* Bi1 I6 In1 Rb2 in R3: PBEsol bulk modulus B_0 13 GPa
* Ni1 Pd1 Pt1 Si2 in Pmc2_1: PBEsol bulk modulus B_0 203 GPa
* Hg2 Mg1 S3 in Cmc2_1: r2SCAN bulk modulus B_0 59 GPa
* ordered Ta0.5Nb0.5 in R-3m: MACE-MPA-0 (machine-learned potential) bulk modulus B_0 207 GPa